First-principles data

| Formula | Case | Theory | Remark | Result |
|---|---|---|---|---|
| the gas-phase insertion MoO2Br2 + SiCl2 → MoO2(SiBrCl2)Br | - | PBE0-D3(BJ)//ωB97X-D3(BJ) | the same calculation in ωB97M-V missed its lab check on transition metals' reaction enthalpies; a species has a lower, rearranged form | reaction enthalpy at 298 K -121.3 kJ/mol |
| an O vacancy holding one H in amorphous InGaZnO4 of low density (5.24 g/cm³) | - | DFT-r2SCAN | a learned potential made the glass; not checked against measurements; leaves out levels buried in the valence band; some of its traps are shallow in r2SCAN, and may ionise in a larger cell | standard deviation over sites of the filled Kohn-Sham defect level (charge -1) 0.30 eV |
| silanol-terminated SiO2(101) in the α-cristobalite structure, α_OH = 4.9 OH/nm² (single silanols only) | reaction O-Si(SiCl3)Cl2* + NH3 → O-Si(SiCl3)Cl(NH2)* + HCl (co-reactant's ligand exchange; following O-H* + Si2Cl6 → O-Si(SiCl3)Cl2* + HCl; the grafted Si is bonded to one O of the surface; SiCl3 = trichlorosilyl), surface cell area 1.63 nm² | HSE06-D3(BJ)//r2SCAN+rVV10 | r2SCAN+rVV10 missed its lab check on barriers; the saddle covers only part of the step | activation barrier (from the adsorbed state) 0.69 eV; transition-state energy (relative to the separated reactants) -0.22 eV; reverse barrier (from an intermediate) 0.57 eV; overall barrier (largest rise from any state to a later one, desorption included) 1.08 eV |
| diffusion of the interstitial H along the Σ5 (210)[001] symmetric tilt grain boundary in CsCl-type NiAl | - | DFT-r2SCAN | not checked against measurements | segregation energy from the same defect in bulk NiAl (negative if bound) -0.69 eV |